Relaxed structures from a DFT study of these cases:
- RuO4 adsorbed on a full inhibitor layer of hexanethiol (bound by HexSH → C6H13S* + ½ H2; 5.6 per nm²) on bare TiN(100)
- the reaction [C6H12S]H* + RuO4 → [C6H12S]ORuO2(OH)* at a full inhibitor layer of hexanethiol (bound by HexSH → C6H13S* + ½ H2; 5.6 per nm²) on bare TiN(100)
- the reaction RuO4 → RuO3* + O* at a full inhibitor layer of hexanethiol (bound by HexSH → C6H13S* + ½ H2; 5.6 per nm²) on bare TiN(100)
- RuO4 adsorbed on a full inhibitor layer of hexanethiol (bound by HexSH → C6H13S* + ½ H2; 5.6 per nm²), less one molecule per cell, on bare TiN(100)
- the reaction [C6H13S]* + RuO4 → [C6H13S]ORuO3* at a full inhibitor layer of hexanethiol (bound by HexSH → C6H13S* + ½ H2; 5.6 per nm²), less one molecule per cell, on bare TiN(100)

They can include metastable forms and reference structures, such as a clean host or a free molecule. Learned potentials proposed many of the starting structures, and made any amorphous part.

A slab (C60H130N80O4RuS10Ti80), relaxed in r2SCAN+rVV10 with the first 80 atoms held:
365
Lattice="13.3585 0 0 0 13.3585 0 0 0 32.5" pbc="T T F"
N 0 0 6
N 6.679 0 6
Ti 4.676 0.668 6
Ti 11.355 0.668 6
N 2.672 1.336 6
N 9.351 1.336 6
Ti 0.668 2.004 6
Ti 7.347 2.004 6
N 5.343 2.672 6
N 12.023 2.672 6
Ti 3.34 3.34 6
Ti 10.019 3.34 6
N 1.336 4.008 6
N 8.015 4.008 6
Ti 6.011 4.676 6
Ti 12.691 4.676 6
N 4.008 5.343 6
N 10.687 5.343 6
Ti 2.004 6.011 6
Ti 8.683 6.011 6
N 0 6.679 6
N 6.679 6.679 6
Ti 4.676 7.347 6
Ti 11.355 7.347 6
N 2.672 8.015 6
N 9.351 8.015 6
Ti 0.668 8.683 6
Ti 7.347 8.683 6
N 5.343 9.351 6
N 12.023 9.351 6
Ti 3.34 10.019 6
Ti 10.019 10.019 6
N 1.336 10.687 6
N 8.015 10.687 6
Ti 6.011 11.355 6
Ti 12.691 11.355 6
N 4.008 12.023 6
N 10.687 12.023 6
Ti 2.004 12.691 6
Ti 8.683 12.691 6
Ti 0 0 8.112
Ti 6.679 0 8.112
N 4.676 0.668 8.112
N 11.355 0.668 8.112
Ti 2.672 1.336 8.112
Ti 9.351 1.336 8.112
N 0.668 2.004 8.112
N 7.347 2.004 8.112
Ti 5.343 2.672 8.112
Ti 12.023 2.672 8.112
N 3.34 3.34 8.112
N 10.019 3.34 8.112
Ti 1.336 4.008 8.112
Ti 8.015 4.008 8.112
N 6.011 4.676 8.112
N 12.691 4.676 8.112
Ti 4.008 5.343 8.112
Ti 10.687 5.343 8.112
N 2.004 6.011 8.112
N 8.683 6.011 8.112
Ti 0 6.679 8.112
Ti 6.679 6.679 8.112
N 4.676 7.347 8.112
N 11.355 7.347 8.112
Ti 2.672 8.015 8.112
Ti 9.351 8.015 8.112
N 0.668 8.683 8.112
N 7.347 8.683 8.112
Ti 5.343 9.351 8.112
Ti 12.023 9.351 8.112
N 3.34 10.019 8.112
N 10.019 10.019 8.112
Ti 1.336 10.687 8.112
Ti 8.015 10.687 8.112
N 6.011 11.355 8.112
N 12.691 11.355 8.112
Ti 4.008 12.023 8.112
Ti 10.687 12.023 8.112
N 2.004 12.691 8.112
N 8.683 12.691 8.112
Ti 4.688 0.674 10.223
Ti 11.343 0.661 10.236
Ti 0.68 2.01 10.223
Ti 7.335 1.996 10.236
Ti 3.327 3.332 10.237
Ti 10.032 3.346 10.223
Ti 6.023 4.681 10.222
Ti 12.679 4.668 10.238
Ti 2.014 6.016 10.223
Ti 8.67 6.004 10.237
Ti 4.661 7.34 10.237
Ti 11.366 7.352 10.225
Ti 0.653 8.675 10.237
Ti 7.358 8.688 10.224
Ti 3.35 10.025 10.223
Ti 10.005 10.011 10.236
Ti 5.998 11.348 10.236
Ti 12.702 11.36 10.223
Ti 1.99 12.684 10.236
Ti 8.695 12.696 10.223
N 13.353 0.009 10.266
N 2.676 1.326 10.27
N 9.346 1.344 10.266
N 5.338 2.68 10.266
N 12.028 2.662 10.27
N 1.33 4.016 10.268
N 8.02 3.997 10.27
N 4.011 5.333 10.27
N 10.681 5.352 10.268
N 0.003 6.669 10.271
N 6.673 6.688 10.267
N 2.665 8.023 10.267
N 9.354 8.005 10.27
N 5.346 9.341 10.268
N 12.016 9.359 10.267
N 1.339 10.677 10.268
N 8.009 10.695 10.267
N 4.001 12.031 10.267
N 10.691 12.012 10.269
N 6.684 13.348 10.269
N 10.081 3.371 12.249
N 6.071 4.707 12.25
N 11.287 0.635 12.294
N 4.737 0.699 12.253
N 0.729 2.035 12.252
N 7.28 1.971 12.296
N 3.273 3.307 12.298
N 12.624 4.643 12.3
N 2.062 6.041 12.255
N 8.613 5.978 12.293
N 4.602 7.313 12.288
N 11.414 7.376 12.259
N 0.596 8.649 12.289
N 7.407 8.713 12.259
N 9.948 9.985 12.29
N 3.399 10.05 12.255
N 5.94 11.322 12.291
N 12.751 11.386 12.255
N 1.934 12.658 12.292
N 8.744 12.721 12.255
Ti 13.351 0.022 12.379
Ti 2.687 1.315 12.376
Ti 9.346 1.356 12.378
Ti 5.338 2.693 12.381
Ti 12.039 2.65 12.376
Ti 1.329 4.03 12.385
Ti 8.03 3.984 12.373
Ti 4.021 5.318 12.375
Ti 10.679 5.366 12.382
Ti 0.015 6.653 12.378
Ti 6.668 6.704 12.377
Ti 2.661 8.039 12.376
Ti 9.365 7.991 12.377
Ti 5.355 9.331 12.375
Ti 12.014 9.372 12.377
Ti 1.348 10.668 12.375
Ti 8.006 10.707 12.378
Ti 3.999 12.045 12.378
Ti 10.701 12.001 12.375
Ti 6.694 13.337 12.375
S 3.597 0.087 14.504
S 12.964 1.417 14.504
S 8.972 2.745 14.499
S 4.968 4.081 14.507
S 0.954 5.415 14.524
S 10.256 6.755 14.513
S 6.224 8.109 14.501
S 2.233 9.45 14.497
S 11.597 10.772 14.502
S 7.597 12.103 14.503
H 8.058 5.947 15.11
H 4.02 7.316 15.104
H 0.045 8.648 15.139
H 10.798 0.603 15.2
H 6.814 1.917 15.202
H 2.819 3.249 15.242
H 12.159 4.564 15.211
H 9.412 9.969 15.15
H 5.413 11.304 15.16
H 1.418 12.649 15.181
C 4.964 7.459 15.642
C 11.765 0.746 15.697
C 7.782 2.065 15.694
C 3.794 3.399 15.72
C 13.114 4.742 15.719
C 8.997 6.103 15.654
C 0.998 8.791 15.659
C 10.368 10.107 15.668
C 6.371 11.442 15.674
C 2.379 12.788 15.687
H 8.155 1.079 15.981
H 4.176 2.414 15.999
H 0.142 3.77 16.036
H 9.349 5.122 15.982
H 5.309 6.473 15.957
H 1.353 7.804 15.965
H 10.722 9.117 15.966
H 6.725 10.453 15.973
H 2.736 11.799 15.985
H 12.13 13.116 15.986
H 8.427 8.002 16.48
H 4.367 9.339 16.492
H 0.428 10.672 16.526
H 9.806 11.984 16.548
H 1.821 1.306 16.575
H 11.198 2.612 16.595
H 7.192 3.92 16.6
H 3.193 5.241 16.647
H 12.546 6.636 16.554
H 5.813 13.32 16.553
C 8.798 7.037 16.838
C 4.786 8.388 16.834
C 2.244 0.347 16.894
C 11.634 1.658 16.907
C 7.657 2.976 16.904
C 3.688 4.308 16.935
C 12.932 5.675 16.908
C 0.84 9.713 16.858
C 10.216 11.022 16.873
C 6.226 12.359 16.878
H 3.244 0.561 17.29
H 12.635 1.88 17.296
H 8.662 3.222 17.27
H 4.7 4.576 17.264
H 9.772 7.224 17.306
H 5.773 8.611 17.255
H 1.832 9.924 17.275
H 11.209 11.227 17.29
H 7.222 12.566 17.287
H 0.552 5.873 17.364
H 6.861 6.295 17.444
H 11.014 4.895 17.5
H 2.91 7.571 17.532
H 9.788 0.82 17.642
H 12.314 8.927 17.554
H 8.33 10.233 17.567
H 4.346 11.569 17.588
H 0.38 12.904 17.63
H 5.844 2.12 17.702
H 1.927 3.413 17.817
C 7.85 6.468 17.887
C 3.911 7.788 17.928
C 10.796 1.038 18.019
C 6.864 2.342 18.039
C 11.989 5.103 17.963
C 13.319 9.116 17.951
C 9.336 10.42 17.963
C 5.355 11.76 17.976
C 1.394 13.097 18.002
C 2.957 3.66 18.106
H 8.213 5.484 18.2
H 4.329 6.822 18.23
H 0.358 8.136 18.24
H 9.734 9.439 18.246
H 11.228 0.069 18.297
H 7.314 1.375 18.295
H 3.442 2.706 18.347
H 12.37 4.137 18.313
H 5.758 10.78 18.259
H 1.806 12.117 18.271
H 11.507 7.025 18.808
H 7.27 8.322 18.826
H 4.833 0.253 18.944
H 3.348 9.646 18.869
H 12.81 10.978 18.909
H 8.826 12.277 18.927
H 0.863 1.572 19.01
H 10.24 2.877 18.99
H 6.294 4.154 19.046
C 7.718 7.363 19.113
H 2.351 5.443 19.152
C 11.794 6.026 19.159
C 3.794 8.686 19.153
C 13.224 10.001 19.187
C 9.243 11.301 19.202
C 5.27 12.642 19.214
C 1.322 0.606 19.253
C 10.693 1.916 19.259
C 6.81 3.217 19.283
C 2.948 4.543 19.347
H 3.97 4.896 19.539
H 8.72 7.604 19.485
H 4.802 8.923 19.516
H 2.34 0.837 19.591
H 11.7 2.152 19.629
H 7.832 3.5 19.571
H 9.794 5.4 19.636
H 0.877 10.201 19.561
H 10.255 11.503 19.574
H 6.285 12.861 19.57
H 12.754 6.151 19.68
H 5.914 6.462 19.862
H 1.99 7.799 19.919
H 11.381 9.183 19.919
H 7.404 10.471 19.938
H 8.887 1.025 19.999
H 3.456 11.788 19.983
H 12.895 13.076 20.047
H 5.119 2.233 20.157
C 10.755 5.519 20.151
C 6.909 6.734 20.239
C 2.991 8.062 20.287
C 12.387 9.392 20.303
C 8.41 10.688 20.319
C 4.465 12.02 20.346
C 9.887 1.27 20.378
H 1.407 3.493 20.427
C 0.552 13.309 20.392
C 6.124 2.546 20.464
H 11.048 4.523 20.488
H 7.386 5.793 20.533
H 10.349 0.313 20.644
C 2.429 3.847 20.597
H 3.461 7.117 20.575
H 12.808 8.419 20.579
H 8.839 9.718 20.594
H 4.913 11.057 20.615
H 1.016 12.344 20.626
H 6.66 1.625 20.716
H 3.036 2.952 20.781
H 10.224 7.416 21.077
H 6.284 8.576 21.21
H 2.387 9.906 21.269
H 11.844 11.24 21.309
H 7.86 12.535 21.321
H 3.895 0.498 21.357
H 9.292 3.096 21.392
C 10.582 6.423 21.363
H 13.346 1.758 21.453
H 5.486 4.357 21.466
C 6.763 7.627 21.464
C 2.864 8.954 21.515
C 12.284 10.267 21.544
C 0.478 0.803 21.65
C 9.766 2.138 21.62
C 8.306 11.566 21.558
C 4.37 12.899 21.585
C 6.025 3.435 21.694
H 1.749 5.57 21.733
C 2.453 4.74 21.83
H 11.532 6.566 21.884
H 7.738 7.857 21.899
H 3.846 9.18 21.938
H 1.475 1.022 22.039
H 10.75 2.356 22.038
O 12.773 3.993 21.981
H 3.447 5.165 21.992
H 13.269 10.451 21.979
H 9.291 11.756 21.99
H 5.36 13.113 21.993
H 7.016 3.715 22.061
H 9.871 6.003 22.077
H 6.16 7.145 22.236
H 2.269 8.473 22.293
H 11.666 9.796 22.31
H 7.69 11.095 22.327
H 13.278 0.298 22.441
H 9.174 1.651 22.398
H 3.782 12.418 22.37
H 5.498 2.935 22.508
H 2.19 4.181 22.729
Ru 12.671 4.321 23.649
O 13.171 5.914 23.947
O 11.064 4.121 24.148
O 0.308 3.236 24.487

A slab (C60H130N80O4RuS10Ti80), relaxed in r2SCAN+rVV10 with the first 80 atoms held:
365
Lattice="13.3585 0 0 0 13.3585 0 0 0 32.5" pbc="T T F"
N 0 0 6
N 6.679 0 6
Ti 4.676 0.668 6
Ti 11.355 0.668 6
N 2.672 1.336 6
N 9.351 1.336 6
Ti 0.668 2.004 6
Ti 7.347 2.004 6
N 5.343 2.672 6
N 12.023 2.672 6
Ti 3.34 3.34 6
Ti 10.019 3.34 6
N 1.336 4.008 6
N 8.015 4.008 6
Ti 6.011 4.676 6
Ti 12.691 4.676 6
N 4.008 5.343 6
N 10.687 5.343 6
Ti 2.004 6.011 6
Ti 8.683 6.011 6
N 0 6.679 6
N 6.679 6.679 6
Ti 4.676 7.347 6
Ti 11.355 7.347 6
N 2.672 8.015 6
N 9.351 8.015 6
Ti 0.668 8.683 6
Ti 7.347 8.683 6
N 5.343 9.351 6
N 12.023 9.351 6
Ti 3.34 10.019 6
Ti 10.019 10.019 6
N 1.336 10.687 6
N 8.015 10.687 6
Ti 6.011 11.355 6
Ti 12.691 11.355 6
N 4.008 12.023 6
N 10.687 12.023 6
Ti 2.004 12.691 6
Ti 8.683 12.691 6
Ti 0 0 8.112
Ti 6.679 0 8.112
N 4.676 0.668 8.112
N 11.355 0.668 8.112
Ti 2.672 1.336 8.112
Ti 9.351 1.336 8.112
N 0.668 2.004 8.112
N 7.347 2.004 8.112
Ti 5.343 2.672 8.112
Ti 12.023 2.672 8.112
N 3.34 3.34 8.112
N 10.019 3.34 8.112
Ti 1.336 4.008 8.112
Ti 8.015 4.008 8.112
N 6.011 4.676 8.112
N 12.691 4.676 8.112
Ti 4.008 5.343 8.112
Ti 10.687 5.343 8.112
N 2.004 6.011 8.112
N 8.683 6.011 8.112
Ti 0 6.679 8.112
Ti 6.679 6.679 8.112
N 4.676 7.347 8.112
N 11.355 7.347 8.112
Ti 2.672 8.015 8.112
Ti 9.351 8.015 8.112
N 0.668 8.683 8.112
N 7.347 8.683 8.112
Ti 5.343 9.351 8.112
Ti 12.023 9.351 8.112
N 3.34 10.019 8.112
N 10.019 10.019 8.112
Ti 1.336 10.687 8.112
Ti 8.015 10.687 8.112
N 6.011 11.355 8.112
N 12.691 11.355 8.112
Ti 4.008 12.023 8.112
Ti 10.687 12.023 8.112
N 2.004 12.691 8.112
N 8.683 12.691 8.112
Ti 4.685 0.673 10.224
Ti 11.342 0.661 10.235
Ti 0.68 2.009 10.225
Ti 7.333 1.997 10.235
Ti 3.326 3.332 10.237
Ti 10.03 3.345 10.223
Ti 6.021 4.681 10.223
Ti 12.678 4.669 10.236
Ti 2.014 6.016 10.224
Ti 8.669 6.005 10.235
Ti 4.661 7.34 10.236
Ti 11.366 7.352 10.224
Ti 0.655 8.676 10.235
Ti 7.357 8.689 10.224
Ti 3.35 10.025 10.224
Ti 10.005 10.012 10.235
Ti 5.997 11.348 10.235
Ti 12.702 11.36 10.223
Ti 1.991 12.684 10.236
Ti 8.694 12.696 10.223
N 13.353 0.008 10.267
N 2.675 1.326 10.271
N 9.345 1.344 10.266
N 5.337 2.679 10.267
N 12.026 2.662 10.269
N 1.33 4.015 10.268
N 8.018 3.998 10.268
N 4.01 5.333 10.269
N 10.68 5.352 10.267
N 0.003 6.67 10.269
N 6.672 6.688 10.267
N 2.665 8.023 10.267
N 9.354 8.006 10.268
N 5.346 9.342 10.268
N 12.016 9.359 10.266
N 1.339 10.677 10.269
N 8.008 10.695 10.267
N 4.001 12.03 10.267
N 10.69 12.013 10.269
N 6.682 13.349 10.27
N 11.285 0.635 12.291
N 4.733 0.697 12.26
N 0.728 2.034 12.256
N 7.277 1.97 12.291
N 3.271 3.307 12.295
N 10.079 3.371 12.252
N 12.621 4.643 12.292
N 6.07 4.706 12.253
N 2.063 6.041 12.257
N 8.611 5.978 12.289
N 4.604 7.314 12.29
N 11.415 7.377 12.257
N 0.598 8.65 12.291
N 7.405 8.713 12.258
N 3.398 10.049 12.255
N 9.949 9.986 12.291
N 5.942 11.322 12.292
N 12.75 11.386 12.254
N 1.935 12.658 12.294
N 8.743 12.722 12.253
Ti 13.349 0.022 12.38
Ti 2.686 1.311 12.378
Ti 9.342 1.358 12.377
Ti 12.037 2.649 12.376
Ti 5.334 2.693 12.38
Ti 1.327 4.029 12.381
Ti 8.027 3.986 12.373
Ti 4.021 5.319 12.375
Ti 10.677 5.366 12.378
Ti 0.014 6.656 12.377
Ti 6.667 6.704 12.379
Ti 2.661 8.038 12.379
Ti 9.363 7.994 12.375
Ti 5.355 9.33 12.376
Ti 12.014 9.372 12.378
Ti 1.349 10.666 12.376
Ti 8.006 10.708 12.379
Ti 3.998 12.044 12.384
Ti 10.7 12.001 12.374
Ti 6.692 13.336 12.376
S 3.604 0.065 14.524
S 12.946 1.416 14.507
S 8.944 2.76 14.496
S 4.953 4.087 14.508
S 0.92 5.425 14.511
S 10.254 6.771 14.502
S 6.241 8.114 14.509
S 2.253 9.446 14.505
S 11.615 10.773 14.503
S 7.615 12.105 14.505
H 12.095 4.602 15.141
H 8.06 5.97 15.13
H 10.768 0.589 15.153
H 6.772 1.944 15.178
H 2.791 3.257 15.199
H 4.05 7.322 15.157
H 0.07 8.657 15.175
H 9.436 9.976 15.178
H 5.442 11.306 15.201
H 1.439 12.588 15.209
C 11.716 0.758 15.676
C 7.734 2.094 15.68
C 3.753 3.416 15.701
C 13.041 4.766 15.672
C 9.009 6.119 15.659
C 5.005 7.46 15.676
C 1.03 8.793 15.684
C 10.399 10.111 15.683
C 6.41 11.44 15.696
C 2.398 12.75 15.716
H 8.102 1.11 15.981
H 4.127 2.436 16.006
H 0.047 3.789 15.996
H 9.363 5.136 15.976
H 5.357 6.471 15.978
H 1.383 7.803 15.984
H 10.754 9.121 15.978
H 6.77 10.449 15.984
H 2.775 11.771 16.021
H 12.086 13.142 16.002
H 11.089 2.636 16.511
H 3.189 5.302 16.549
H 12.443 6.654 16.503
H 8.432 8.008 16.504
H 1.838 1.28 16.554
H 7.149 3.964 16.558
H 4.442 9.34 16.554
H 0.481 10.675 16.565
H 9.852 11.989 16.57
H 5.865 13.312 16.597
C 8.837 7.051 16.849
C 2.239 0.324 16.906
C 11.536 1.698 16.858
C 7.596 3.018 16.88
C 3.6 4.347 16.893
C 12.852 5.702 16.856
C 4.849 8.378 16.882
C 0.887 9.711 16.89
C 10.265 11.027 16.89
C 6.293 12.353 16.907
H 3.23 0.536 17.329
H 12.523 1.95 17.262
H 8.597 3.254 17.261
H 4.591 4.56 17.313
H 0.474 5.92 17.293
H 9.823 7.26 17.278
H 5.842 8.581 17.302
H 1.881 9.91 17.309
H 11.265 11.23 17.295
H 7.3 12.564 17.289
H 10.958 4.899 17.512
H 6.94 6.269 17.528
H 9.685 0.864 17.594
H 1.728 3.513 17.553
H 2.959 7.593 17.568
H 12.351 8.941 17.574
H 8.383 10.256 17.615
H 0.358 12.866 17.596
H 5.755 2.199 17.659
H 4.433 11.574 17.683
C 11.949 5.114 17.934
C 7.943 6.463 17.934
C 10.69 1.093 17.973
C 6.776 2.405 18.008
C 2.705 3.77 17.984
C 3.965 7.774 17.969
C 0.002 9.107 17.974
C 9.401 10.426 17.992
C 5.461 11.745 18.03
C 1.338 13.136 18.013
H 8.34 5.487 18.235
H 4.36 6.79 18.244
H 0.385 8.115 18.239
H 11.125 0.132 18.272
H 7.206 1.433 18.278
H 3.134 2.829 18.348
H 12.355 4.149 18.258
H 9.792 9.438 18.26
H 5.863 10.756 18.283
H 1.765 12.21 18.418
H 0.719 1.71 18.663
H 2.092 5.673 18.735
H 11.39 6.992 18.829
H 10.116 2.946 18.915
H 7.407 8.327 18.878
H 4.998 0.228 19.049
H 6.241 4.243 18.996
H 3.46 9.624 18.956
H 12.884 10.952 18.994
H 8.926 12.278 18.985
C 1.153 0.814 19.117
C 2.498 4.74 19.14
C 11.804 6.026 19.144
C 10.583 1.995 19.196
C 6.726 3.292 19.245
C 7.837 7.358 19.162
C 3.872 8.64 19.219
C 13.274 9.955 19.237
C 9.345 11.298 19.24
C 5.444 12.612 19.282
H 2.142 1.115 19.48
H 11.592 2.249 19.546
H 7.752 3.545 19.546
H 12.801 6.244 19.547
H 8.848 7.576 19.528
H 3.475 5.002 19.568
H 4.886 8.834 19.593
H 0.928 10.114 19.63
H 10.369 11.491 19.588
H 6.479 12.82 19.586
H 0.749 3.67 19.815
H 9.957 5.175 19.848
H 6.012 6.511 19.917
H 11.407 9.136 19.901
H 8.793 1.118 19.994
H 2.025 7.819 19.969
H 7.519 10.484 20.021
H 12.772 13.213 19.97
H 4.989 2.379 20.106
H 3.66 11.791 20.147
C 0.306 0.391 20.316
C 9.805 1.362 20.342
C 1.585 4.227 20.255
C 10.945 5.433 20.253
C 7.018 6.744 20.289
C 3.038 8.025 20.338
C 12.409 9.31 20.312
C 6.006 2.645 20.419
C 8.54 10.679 20.373
C 4.698 11.977 20.447
H 12.815 8.321 20.545
H 10.271 0.406 20.603
H 11.396 4.493 20.585
H 7.465 5.785 20.569
H 3.459 7.052 20.611
H 8.964 9.7 20.621
H 6.502 1.701 20.668
H 5.13 10.993 20.658
H 13.298 1.292 20.822
H 2.906 2.583 20.81
H 1.139 5.081 20.773
H 1.439 11.98 20.883
H 10.249 7.274 21.184
C 2.312 3.368 21.283
H 6.464 8.597 21.283
H 2.532 9.883 21.349
C 1.073 12.909 21.325
H 9.25 3.2 21.356
H 5.425 4.468 21.444
H 11.926 11.127 21.401
H 8.06 12.524 21.414
H 4.282 0.45 21.539
C 10.78 6.355 21.451
C 6.912 7.629 21.523
C 9.726 2.242 21.581
C 2.959 8.902 21.58
C 12.302 10.118 21.595
C 8.491 11.542 21.626
H 1.936 0.105 21.699
C 5.944 3.53 21.655
C 4.722 12.823 21.712
H 11.751 6.656 21.849
H 2.994 3.98 21.878
H 10.721 2.459 21.976
H 1.615 2.883 21.968
H 6.947 3.778 22.011
H 7.897 7.821 21.955
H 3.952 9.072 22.004
H 9.493 11.704 22.03
H 13.276 10.216 22.078
H 5.746 12.977 22.061
H 0.452 12.643 22.181
H 10.226 5.869 22.258
H 6.298 7.16 22.295
H 2.339 8.437 22.349
H 11.625 9.638 22.306
H 9.147 1.761 22.373
H 7.889 11.074 22.408
H 5.416 3.033 22.471
H 4.163 12.346 22.519
O 12.711 3.919 22.668
O 0.833 6.255 22.836
Ru 0.048 5.043 23.74
O 1.177 4.251 24.722
O 12.196 5.741 24.696
